Calculated properties

Task: estimate the harmonic transition-state theory on RPBE//rev-vdW-DF2 result for N(CH$_3$)$_2$ elimination from surface-bound Mo(N(CH$_3$)$_2$)4, giving adsorbed Mo(N(CH$_3$)$_2$)3 and adsorbed N(CH$_3$)$_2$, on Mo(321) with 10.8 H atoms/nm² preadsorbed (1.67 nm² cell) (remark: may be too fast, as any rise to the separated fragments isn't counted; the reactant is unbound in this method, so this means little).
Answer: lg(k$_{fwd}$/s⁻¹) at 200 °C 9.4, lg(k$_{fwd}$/s⁻¹) at 300 °C 9.9 and lg(k$_{fwd}$/s⁻¹) at 400 °C 10.3

Q: What does harmonic transition-state theory on rev-vdW-DF2 give for bond cleavage in CH$_3$CH$_2$I* to yield C$_2$H$_5$* and I* on Ir(111) with an acetylacetonate adlayer of 3.1 ligands nm⁻² (1.61 nm² cell, acac: acetylacetonate) (remark: this method missed its lab check on clean surfaces' barriers; the layer has a lower arrangement that the search missed; the layer rearranges into a higher form than its reference, and a lower one may exist; the search may have missed a lower arrangement of the layer; further bonds break past the saddle)?
A: The lg(k$_{fwd}$/s⁻¹) at 200 °C is 3.4, the lg(k$_{fwd}$/s⁻¹) at 300 °C is 4.8, the lg(k$_{fwd}$/s⁻¹) at 400 °C is 5.8 and the base-10 logarithm of the reaction probability per incident gas molecule at 300 °C, if not blocked by the layer is -8.7.

Task: estimate the harmonic transition-state theory on r2SCAN+rVV10//rev-vdW-DF2 result for the reaction Ti(N(CH3)2)2(NH)Cl2* + H* → Ti(N(CH3)2)2(NH)Cl* + HCl* on N/Ti-terminated TiN(100) (remark: the same calculation in rev-vdW-DF2 missed its lab check on barriers; the path's real top is probably higher; only an estimate, as no saddle converged; a reactant or product has no intact minimum).
Answer: log10 of the forward reaction rate per site in s⁻¹ at unit coverages and 200 °C -12.3, log10 of the forward reaction rate per site in s⁻¹ at unit coverages and 300 °C -7.7 and log10 of the forward reaction rate per site in s⁻¹ at unit coverages and 400 °C -4.5

Q: What does harmonic transition-state theory on rev-vdW-DF2 give for loss of one H atom from adsorbed CH$_3$CHO to the surface, forming CH$_3$CO* and H*, on Al-terminated NiAl(100) (remark: this method missed its lab check on barriers)?
A: The lg(k$_{fwd}$/s⁻¹) at 200 °C is 8.2, the lg(k$_{fwd}$/s⁻¹) at 300 °C is 9.1, the lg(k$_{fwd}$/s⁻¹) at 400 °C is 9.8, the log10 of the reverse rate coefficient in s⁻¹ per surface site at 300 °C, for unit coverages of the reacting species is 5.3 and the log10 of the reactive sticking coefficient at 300 °C is 0.0.

Task: estimate the harmonic transition-state theory on RPBE//rev-vdW-DF2 result for Ru(0001): BH$_2$OC(CF$_3$)(CHC(CF$_3$)(O))* -> BHOC(CF$_3$)(CHC(CF$_3$)(O))* + H* (remark: a lower, chelated state may have been missed; DFT didn't follow the whole path).
Answer: lg(k$_{fwd}$/s⁻¹) at 200 °C 11.7, lg(k$_{fwd}$/s⁻¹) at 300 °C 11.9 and lg(k$_{fwd}$/s⁻¹) at 400 °C 12.0

Task: estimate the harmonic transition-state theory on RPBE//rev-vdW-DF2 result for the reaction H$_2$* → 2 H* on Al/Co-terminated CoAl(110) precovered with 7.7 CH$_3$ per nm² (0.91 nm² cell) (remark: it may split as it lands).
Answer: lg(k$_{fwd}$/s⁻¹) at 200 °C -4.7, lg(k$_{fwd}$/s⁻¹) at 300 °C -2.1 and lg(k$_{fwd}$/s⁻¹) at 400 °C -0.4

Q: What does harmonic transition-state theory on optB88-vdW//rev-vdW-DF2 give for MoF6* + SiI3* → MoF5* + SiFI3* on Si-terminated h-MoSi2(10-11) (remark: the same calculation in rev-vdW-DF2 missed its lab check on barriers; the surface itself rearranges; an adsorbate has partly split; a much lower path may exist; only an estimate, as no saddle converged; further bonds break past the saddle)?
A: The log10 of the forward reaction rate per site in s⁻¹ at unit coverages and 200 °C is -7.2, the log10 of the forward reaction rate per site in s⁻¹ at unit coverages and 300 °C is -3.9 and the log10 of the forward reaction rate per site in s⁻¹ at unit coverages and 400 °C is -1.5.

Task: estimate the harmonic transition-state theory on r2SCAN+rVV10//rev-vdW-DF2 result for the reaction NbH3Cp2* → NbH2Cp2* + H* on Si-terminated NbSi2(10-12) precovered with 4.9 I per nm² (2.05 nm² cell) (remark: the same calculation in rev-vdW-DF2 missed its lab check on clean surfaces' barriers; the surface itself rearranges; may be too fast, as any rise to the separated fragments isn't counted).
Answer: lg(k$_{fwd}$/s⁻¹) at 200 °C 4.7, lg(k$_{fwd}$/s⁻¹) at 300 °C 6.2 and lg(k$_{fwd}$/s⁻¹) at 400 °C 7.2

Task: estimate the harmonic transition-state theory on r2SCAN+rVV10//rev-vdW-DF2 result for Rh(acac)3* -> Rh(CH$_3$C(O)CHC(CH$_2$)O)(acac)2* + H* on Rh(211), B precoverage 11.2 per nm² (1.78 nm² cell, acac: acetylacetonate) (remark: the same calculation in rev-vdW-DF2 missed its lab check on clean surfaces' barriers; the surface itself rearranges; the slab's lower magnetic state isn't used; may be too fast, as any rise to the separated fragments isn't counted).
Answer: lg(k$_{fwd}$/s⁻¹) at 200 °C 5.1, lg(k$_{fwd}$/s⁻¹) at 300 °C 6.4 and lg(k$_{fwd}$/s⁻¹) at 400 °C 7.3

Q: What does harmonic transition-state theory on rev-vdW-DF2 give for the step AlI$_2$* + CuI* → AlI$_3$* + Cu* on the η2-CuAl(001) surface terminated by Al/Cu (setting b < c < a) (remark: this method missed its lab check on barriers; a lower path, on which other bonds change too, may exist)?
A: The log10 of the forward reaction rate per site in s⁻¹ at unit coverages and 200 °C is 3.5, the log10 of the forward reaction rate per site in s⁻¹ at unit coverages and 300 °C is 5.1, the log10 of the forward reaction rate per site in s⁻¹ at unit coverages and 400 °C is 6.2 and the log10 of the reverse rate coefficient in s⁻¹ per surface site at 300 °C, for unit coverages of the reacting species is 8.6.

Q: What does harmonic transition-state theory on optB88-vdW//rev-vdW-DF2 give for the reaction SiHCl$_3$* → SiHCl$_2$* + Cl* on Ru/Si-terminated CsCl-type RuSi(110) with 3.1 PF$_3$ per nm² preadsorbed (0.97 nm² cell) (remark: the same calculation in rev-vdW-DF2 missed its lab check on clean surfaces' barriers; the path may rise further; only an estimate, as no saddle converged)?
A: The lg(k$_{fwd}$/s⁻¹) at 200 °C is 5.6, the lg(k$_{fwd}$/s⁻¹) at 300 °C is 6.6, the lg(k$_{fwd}$/s⁻¹) at 400 °C is 7.3, the log10 of the reverse rate coefficient in s⁻¹ per surface site at 300 °C, for unit coverages of the reacting species is 2.6 and the base-10 logarithm of the reaction probability per incident gas molecule at 300 °C, if not blocked by the layer is -4.3.

Q: What does harmonic transition-state theory on r2SCAN+rVV10//rev-vdW-DF2 give for the SiH$_2$Cl$_2$* → SiHCl$_2$* + H* step on Si-terminated Mo$_3$Si(110) at a PF$_3$ precoverage of 3.7 nm⁻² (1.35 nm² cell) (remark: the same calculation in rev-vdW-DF2 missed its lab check on clean surfaces' barriers; the layer rearranges into a higher form than its reference, and a lower one may exist; an adsorbed state may be short-lived)?
A: The lg(k$_{fwd}$/s⁻¹) at 200 °C is 12.0, the lg(k$_{fwd}$/s⁻¹) at 300 °C is 12.3 and the lg(k$_{fwd}$/s⁻¹) at 400 °C is 12.4.

Task: estimate the harmonic transition-state theory on RPBE//rev-vdW-DF2 result for the reaction Hf(NH3)Cp2Cl2* → Hf(NH2)Cp2Cl2* + H* on Hf/N-terminated HfN(100) (remark: the barrier may be far too high, as the path may not begin at the reactant's lowest pose; only an estimate, as no saddle converged).
Answer: lg(k$_{fwd}$/s⁻¹) at 200 °C 3.8, lg(k$_{fwd}$/s⁻¹) at 300 °C 5.4 and lg(k$_{fwd}$/s⁻¹) at 400 °C 6.5

Q: What does harmonic transition-state theory on optB88-vdW//rev-vdW-DF2 give for the cleavage of Al(CH$_3$)$_2$Cl* into Al(CH$_3$)$_2$* and Cl* on the Al/Cu-terminated (101) surface of θ-phase CuAl$_2$ (remark: the same calculation in rev-vdW-DF2 missed its lab check on barriers)?
A: The lg(k$_{fwd}$/s⁻¹) at 200 °C is 12.6, the lg(k$_{fwd}$/s⁻¹) at 300 °C is 12.8, the lg(k$_{fwd}$/s⁻¹) at 400 °C is 12.9, the log10 of the reverse rate coefficient in s⁻¹ per surface site at 300 °C, for unit coverages of the reacting species is 13.0 and the log10 of the reactive sticking coefficient at 300 °C is 0.0.

Task: estimate the harmonic transition-state theory on optB88-vdW//rev-vdW-DF2 result for the reaction SiHCl3* → SiHCl2* + Cl* on Si-terminated PtSi(011) (axes b < a < c) precovered with 5.1 F per nm² (1.58 nm² cell) (remark: the same calculation in rev-vdW-DF2 missed its lab check on clean surfaces' barriers).
Answer: lg(k$_{fwd}$/s⁻¹) at 200 °C -6.8, lg(k$_{fwd}$/s⁻¹) at 300 °C -3.6, lg(k$_{fwd}$/s⁻¹) at 400 °C -1.3 and base-10 logarithm of the reaction probability per incident gas molecule at 300 °C, if not blocked by the layer -15.9

Task: estimate the harmonic transition-state theory on RPBE//rev-vdW-DF2 result for AlCl4(ads) → AlCl3(ads) + Cl(ads) on RuAl(110) with mixed Al/Ru termination.
Answer: lg(k$_{fwd}$/s⁻¹) at 200 °C 9.0, lg(k$_{fwd}$/s⁻¹) at 300 °C 9.6, lg(k$_{fwd}$/s⁻¹) at 400 °C 10.0 and log10 of the reverse rate coefficient in s⁻¹ per surface site at 300 °C, for unit coverages of the reacting species 6.0

Q: What does harmonic transition-state theory on RPBE//rev-vdW-DF2 give for decomposition of SiH$_3$CH$_3$* to CH$_3$* + SiH$_3$* on t-WSi$_2$(112) with Si termination and a precoverage of 18.5 W/nm² (1.24 nm² cell) (remark: an adsorbed state may be short-lived; it may split as it lands; the layer is metastable; only an estimate, as no saddle converged; further bonds break past the saddle)?
A: The lg(k$_{fwd}$/s⁻¹) at 200 °C is 10.8, the lg(k$_{fwd}$/s⁻¹) at 300 °C is 11.0 and the lg(k$_{fwd}$/s⁻¹) at 400 °C is 11.2.

Task: estimate the harmonic transition-state theory on r2SCAN+rVV10//rev-vdW-DF2 result for the cleavage of SiCl$_2$N(C(CH$_3$)(NCH(CH$_3$)$_2$))(CH(CH$_3$)$_2$)* into N,N'-diisopropylacetamidinate (iPr-amd*) and SiCl$_2$* on Ni/Si-terminated NiSi(010) in the b < a < c setting (iPr-amd: N,N'-diisopropylacetamidinate) (remark: the same calculation in rev-vdW-DF2 missed its lab check on barriers; the surface itself rearranges).
Answer: lg(k$_{fwd}$/s⁻¹) at 200 °C 6.1, lg(k$_{fwd}$/s⁻¹) at 300 °C 7.3, lg(k$_{fwd}$/s⁻¹) at 400 °C 8.2 and log10 of the reverse rate coefficient in s⁻¹ per surface site at 300 °C, for unit coverages of the reacting species -1.8

Task: estimate the harmonic transition-state theory on r2SCAN+rVV10//rev-vdW-DF2 result for the reaction Si3H8* + Br* → SiH3SiH2SiH2* + HBr* on Si/Ti-terminated C54-TiSi2(131) (axes a < b < c) (remark: the same calculation in rev-vdW-DF2 missed its lab check on barriers; the saddle has no imaginary mode on a rigid slab; close to its periodic image, so may depend on the cell's size).
Answer: log10 of the forward reaction rate per site in s⁻¹ at unit coverages and 200 °C -10.4, log10 of the forward reaction rate per site in s⁻¹ at unit coverages and 300 °C -6.3 and log10 of the forward reaction rate per site in s⁻¹ at unit coverages and 400 °C -3.4

Q: What does harmonic transition-state theory on RPBE//rev-vdW-DF2 give for the reaction TaH(NH2)Cp2* → TaHCp2(NH)* + H* on N-terminated ε-TaN(10-11) (remark: an adsorbate's ring lies on the surface, and has nearly left its metal)?
A: The lg(k$_{fwd}$/s⁻¹) at 200 °C is 11.8, the lg(k$_{fwd}$/s⁻¹) at 300 °C is 12.0 and the lg(k$_{fwd}$/s⁻¹) at 400 °C is 12.2.

Q: What does harmonic transition-state theory on rev-vdW-DF2 give for CH$_3$CC* → CH$_2$CC* + H* over the clean Al-terminated D023-ZrAl$_3$(110) surface (remark: this method missed its lab check on barriers)?
A: The lg(k$_{fwd}$/s⁻¹) at 200 °C is 2.5, the lg(k$_{fwd}$/s⁻¹) at 300 °C is 4.2, the lg(k$_{fwd}$/s⁻¹) at 400 °C is 5.5 and the log10 of the reverse rate coefficient in s⁻¹ per surface site at 300 °C, for unit coverages of the reacting species is 4.1.

Q: What does harmonic transition-state theory on rev-vdW-DF2 give for the reaction SiHN(CH3)2* → SiN(CH3)2* + H* on Sc/Si-terminated ScSi(010) (axes c < a < b) (remark: this method missed its lab check on barriers)?
A: The lg(k$_{fwd}$/s⁻¹) at 200 °C is 9.5, the lg(k$_{fwd}$/s⁻¹) at 300 °C is 10.1, the lg(k$_{fwd}$/s⁻¹) at 400 °C is 10.6 and the log10 of the reverse rate coefficient in s⁻¹ per surface site at 300 °C, for unit coverages of the reacting species is 8.2.

Q: What does harmonic transition-state theory on rev-vdW-DF2 give for the reaction Ta(CH3)3Cl2* → Ta(CH3)2Cl2* + CH3* on Si-terminated TaSi2(10-12) precovered with 17.7 Ta per nm² (1.53 nm² cell) (remark: this method missed its lab check on clean surfaces' barriers; the surface itself rearranges; it may split as it lands; the layer has a lower arrangement that the search missed; the saddle is mainly another motion than the bond's breaking; may be too fast, as any rise to the separated fragments isn't counted)?
A: The lg(k$_{fwd}$/s⁻¹) at 200 °C is 9.2, the lg(k$_{fwd}$/s⁻¹) at 300 °C is 10.0 and the lg(k$_{fwd}$/s⁻¹) at 400 °C is 10.5.

Task: estimate the harmonic transition-state theory on RPBE//rev-vdW-DF2 result for the reaction Ni(acac)* → Ni* + acac* on Si-terminated NiSi2(111) (acac: acetylacetonate).
Answer: lg(k$_{fwd}$/s⁻¹) at 200 °C 11.8, lg(k$_{fwd}$/s⁻¹) at 300 °C 12.0, lg(k$_{fwd}$/s⁻¹) at 400 °C 12.2 and log10 of the reverse rate coefficient in s⁻¹ per surface site at 300 °C, for unit coverages of the reacting species 10.8